Calculated properties

ordinary C–C bond carrying an added F atom near the interface of SiO₂ on the polar surfaces of 4H-SiC (model 4), at a depth of 1.1 Å in 4H-SiC, measured from interface 1 between its Si face (0001) and SiO₂ | hybrid DFT (HSE06) (remark: one site in one model; a metastable level; the passivant doesn't stay bonded at the defect; the defect moves or rebonds away from this site; this method missed its lab check) | thermodynamic charge-state transition energy (+1/0) measured from the valence band top of 4H-SiC 1.60 eV